First-principles data

An O atom (bonded to 3 In and 1 Ga; 3.76 Å from the defect) at an O vacancy (charge 0; the missing O was bonded to 3 In and 1 Ga; nearest metals Ga at 1.8 Å, In at 2.0 Å, In at 2.3 Å, In at 2.6 Å and Ga at 3.6 Å) in amorphous InGaZnO4 was studied in HSE06 on r2SCAN geometries (remark: such values missed their lab check; a learned potential made the glass; it may ionize in a larger cell), where its NQCC C_Q for ¹⁷O equals -2.32 MHz.